Calculated properties

r2SCAN gives a complex of substitutional N on the O site and substitutional Si on the Ga site in indium gallium zinc oxide [#10] (Ga and Zn ordered in rows, charge +2, on the O site with 2 Ga at 1.90 Å and 2 Zn at 1.99 to 2.34 Å, atom: Si with 4 O at 1.64 to 1.82 Å and 1 N at 1.74 Å, part of the defect) a net Bader charge on Si in the ground state of 3.20 e.